near-interface C_O plus H in an a-HfO₂/a-InGaZn₄O₇ stack, 0.2 angstroms inside the HfO₂ (amorphous) from interface 1
functional: HSE06
remark: one site in one model; one charge is only metastable; the passivant doesn't stay bonded at the defect; includes a wider rearrangement of the stack; this method missed its lab check
E_t − E_v (+5/+4), a-InGaZn₄O₇: 3.88 eV